short-circuited TiC(001)/PbZr0.5Ti0.5O3(001)/TiC(001) heterostructure with PbZr0.5Ti0.5O3 in the tetragonal P4mm phase, 16 cation planes thick, ending in (Zr,Ti)O2 below and PbO above, ordered alloy, rock-salt TiC strained to fit the film, abrupt single-domain model, polarized toward the top interface, planes counted from the interface that the polarization points away from / r2SCAN+rVV10 (remark: not checked against measurements; the electrode is strained by up to 7.7%) / mean cation Bader charge in cation plane 13 2.46 e / mean cation Bader charge in cation plane 14 1.40 e / mean cation Bader charge in cation plane 15 2.46 e / mean cation Bader charge in cation plane 16 1.02 e